| compound | space group | system | functional | remark | result |
|---|---|---|---|---|---|
| Zr2Si3 | #43 | - | rSCAN | - | DOS near EF (about ±0.2 eV) 0.491 states/eV per atom |
| Y3N2 | P-3m1 | - | GGA-PBEsol | - | DOS near EF (about ±0.2 eV) 0.378 states/eV per atom; unscreened plasma energy averaged over polarisation directions 3.297 eV; intraband plasma frequency ωp (E ∥ ab) 3.907 eV; unscreened plasma frequency along c 1.447 eV; bulk resistivity × MFP, directional mean 23.05 10⁻¹⁶ Ω m²; basal-plane ρλ 16.40 10⁻¹⁶ Ω m² |
| HfNb2Pt | #131 | - | MS1 | - | DOS near EF (about ±0.2 eV) 0.671 states/eV per atom |
| TaMoPtNi | Pmmm | - | HSE | - | DOS near EF (about ±0.2 eV) 0.510 states/eV per atom; mean Fermi velocity ⟨vF⟩ 4.891 10⁵ m/s |
| BaAl2H2 | #164 | with the lattice vectors of BaGa2H2 | PBEsol+D3(BJ) | - | DOS near EF (about ±0.2 eV) 0.073 states/eV per atom |
| Pd5Ge | C2/m | - | DFT-LDA | - | DOS near EF (about ±0.2 eV) 0.625 states/eV per atom |
| TiWVC3 | #156 | - | GGA-PBEsol | - | DOS near EF (about ±0.2 eV) 0.465 states/eV per atom; Hill shear modulus 212.2 GPa; Hill Young's modulus EH 523.0 GPa; c11 604.4 GPa; c12 165.3 GPa; c13 209.4 GPa |
| MgIrSb | #216 | - | mBEEF | - | DOS near EF (about ±0.2 eV) 0.561 states/eV per atom; mean Fermi velocity ⟨vF⟩ 7.241 10⁵ m/s |
| TaTiCN | #31 | - | revTPSS | - | DOS near EF (about ±0.2 eV) 0.281 states/eV per atom |
| OsPdAs | #216 | - | GGA-PBEsol | - | DOS near EF (about ±0.2 eV) 0.415 states/eV per atom; mean Fermi velocity ⟨vF⟩ 7.464 10⁵ m/s |
| ScAgZnAl | #216 | - | HSE | doubtful: the average over energy may be far from the value at the Fermi level itself, and can even change the other way | DOS near EF (about ±0.2 eV) 0.264 states/eV per atom |
| Pd2PtSn | P4/mmm | -4.5% biaxial strain in the (001) plane | rVV10 | - | DOS near EF (about ±0.2 eV) 0.220 states/eV per atom; mean Fermi velocity ⟨vF⟩ 3.156 10⁵ m/s; E_strained − E_unstrained 51.01 meV/atom; mean in-plane stress σ∥ (positive = tensile) -11.84 GPa |
| V2Ir3Al | #123 | - | optB88-vdW | - | DOS near EF (about ±0.2 eV) 0.779 states/eV per atom |
| LaPt3Zn2 | #191 | - | LDA (VWN) | - | DOS near EF (about ±0.2 eV) 0.372 states/eV per atom |
| purple plague (AuAl2) | - | under biaxial strain of -1.5% in the (111) plane | optB86b-vdW | - | DOS near EF (about ±0.2 eV) 0.302 states/eV per atom; mean Fermi velocity ⟨vF⟩ 10.65 10⁵ m/s; E_strained − E_unstrained 4.012 meV/atom; mean in-plane stress σ∥ (positive = tensile) -2.506 GPa |
| Pt5GaP | #123 | ε_[110] = -4.5%, uniaxial | HSE | - | DOS near EF (about ±0.2 eV) 0.137 states/eV per atom; E_strained − E_unstrained 39.81 meV/atom; tension-positive uniaxial stress -20.37 GPa |